DFT (r2SCAN) gives GaMg2Sr (P4/nmm) a reflectance trough wavelength of 590 nm and a R_min at the reflectivity dip of 65 %. DFT (r2SCAN) gives the Mössbauer hyperfine parameters of 99Ru in CrMnRuSb (F-43m) a Ru IS vs. Ru metal of -0.61 mm/s and a Ru quadrupole coupling constant of 0.00 mm/s. DFT (r2SCAN) gives C2In2Nb3Ti (P3m1) a NN Ti–C separation of 2.12 Å, a NN Nb–C separation of 2.18 Å, a NN Ti–In separation of 3.01 Å and a NN Nb–In separation of 3.04 Å. hybrid DFT (HSE06) predicts that C12H4Br4O2 (P21/c) has a computed smallest direct gap of 1.65 eV and a computed E_gap with SO coupling of 1.51 eV. DFT (r2SCAN) predicts that In3Pd5 (Pbam) (remark: metallic, and in good metals electrons carry most of the heat) has a Pugh's ratio B/G of 4.06, a longitudinal speed of sound of 4.19 km s⁻¹, a speed of sound (transverse waves) of 1.80 km s⁻¹, an average sound velocity of 2.04 km s⁻¹, a ΘD of 237 K and a theoretical minimum κL of 0.66 W/m·K. r2SCAN+rVV10 predicts that C18H28MnN6O2S2 (P-1) has a C 2p orbital occupancy per atom of 2.7, an occupied C 2p band center relative to the valence band maximum of -6.32 eV, an O 2p orbital occupancy per atom of 4.6, an occupied O 2p band center relative to the valence band maximum of -5.85 eV, a S 3p orbital occupancy per atom of 4.3 and an occupied S 3p band center relative to the valence band maximum of -3.23 eV. DFT (r2SCAN) gives Hf2MoIr (Fm-3m) an average Bader charge of Hf of 1.47 e, an average Bader charge of Mo of -0.71 e and an average Bader charge of Ir of -2.23 e. r2SCAN+rVV10 predicts that BaLiSbSe3 (Pbam) has a Ba 5p orbital occupancy per atom of 6.0, an occupied Ba 5p band center relative to the valence band maximum of -12.31 eV, a Sb 5s orbital occupancy per atom of 1.8, an occupied Sb 5s band center relative to the valence band maximum of -8.33 eV, a Sb 5p orbital occupancy per atom of 2.7 and a Se 4p orbital occupancy per atom of 5.0. DFT (r2SCAN) gives Co4Ti5Zr (P4/mmm) a reflectance trough wavelength of 610 nm and a R_min at the reflectivity dip of 50 %. DFT (r2SCAN) gives PtYb2 (Pnma) a σ_abs/V for a small spherical nanoparticle in water at λ = 400–700 nm of 24 μm²/μm³ and a σ_abs/V for a small spherical nanoparticle in water at λ = 700–1350 nm of 5.6 μm²/μm³. r2SCAN+rVV10 predicts that P2Se6Sr2 (R-3) has a me* (DOS) of 1.4 m0, an effective density of states for electrons at T = 300 K of 4.1e+19 cm^-3, an energy separation to the next conduction band of 0.16 eV, an effective mass of holes of 1.0 m0, a DOS effective mass m*_DOS (holes) of 2.2 m0 and a NV (300 K) of 8.5e+19 cm^-3. DFT (r2SCAN) gives Ag5Sr5Zn2 (C2/m) an unscreened free-carrier plasma energy ħω_p of 3.50 eV, a smallest eigenvalue of the unscreened plasma frequency tensor of 3.32 eV, a lowest plasmon excitation energy of 4.52 eV, a width of the transparency window above the plasmon of 0.00 eV, a plasmonic quality factor −ε1/ε2 at 633 nm of 0.98 and a solar-weighted absorptance of an optically thick sample of 31 %.